{"compound": "orthorhombic ordered CsSnCl2.5I0.5", "space_group": "Amm2", "system": "biaxially strained by -2% in the (001) plane", "method": "HSE06", "remark": "without LO-TO splitting", "ω_max(Γ) [1/cm]": 250}
{"compound": "cubic PtIrScMg", "space_group": "F-43m", "method": "PET-MAD-S 1.6 (machine-learned potential)", "lowest zone-centre optic mode frequency (negative when imaginary) [1/cm]": 115.0}
{"compound": "chalcopyrite CdSiP2", "method": "LDA", "atomic volume [Å³ per atom]": 20.6}
{"compound": "tetragonal AlZnMgCuS4", "space_group": "I-4", "method": "r2SCAN", "ε_∞ (isotropic average)": 5.200, "orientationally averaged refractive index in the long-wavelength limit": 2.280, "extraordinary minus ordinary refractive index": -0.027}
{"compound": "rhombohedral ordered ScTe0.5Se0.5", "space_group": "R3m", "method": "HSE06", "remark": "doubtful: it includes the strain energy of another functional's geometry", "formation energy from the elements [eV/atom]": -1.56}
{"compound": "orthorhombic IrRuY", "space_group": "Imma", "system": "biaxially strained by +3% in the (001) plane", "method": "PBEsol", "atomic volume [Å³ per atom]": 17.8}
{"compound": "Al3P2Sb", "space_group": "I-4m2", "method": "HSEsol", "calculated lowest direct bandgap [eV]": 1.815}
{"compound": "tetragonal SnZn2Ti3", "space_group": "P4/mmm", "method": "PBEsol", "compression modulus [GPa]": 118}
{"compound": "SnGe", "space_group": "P-3m1", "system": "+1.6% biaxial strain in the (0001) plane", "method": "LDA (VWN)", "density of states N(E) averaged over approximately E_F ± 0.2 eV [states/eV per atom]": 0.234, "average v_F [10⁵ m/s]": 3.896}
{"compound": "2H-SiC", "space_group": "P6_3mc", "method": "SOGGA11-X", "calculated lowest direct bandgap [eV]": 7.050, "experiment": "SiC (3C, F-43m): smallest direct gap = 6.0 eV (298 K)"}
{"compound": "tetragonal Ni5Ag2", "space_group": "I4/mmm", "method": "EAM (force field)", "C44 [GPa]": 66.28, "polycrystalline Poisson's ratio ν (Hill average)": 0.343, "longitudinal wave velocity of the polycrystalline aggregate [km s⁻¹]": 4.214, "v_t (polycrystal) [km s⁻¹]": 2.061, "θ_D from the mean sound velocity [K]": 293.8}
{"compound": "trigonal ScAcSeO6", "space_group": "P312", "method": "PBEsol", "θ_D from the mean sound velocity [K]": 414.2}